When tetragonal In2AlCo5 in I4/mmm is calculated with r²SCAN (remark: doubtful: the cell and its end members may not have kept one structure), the enthalpy of mixing ΔH_mix from the Im-3m end members Co5Al3 and Co5In3 is 53.80 meV per atom.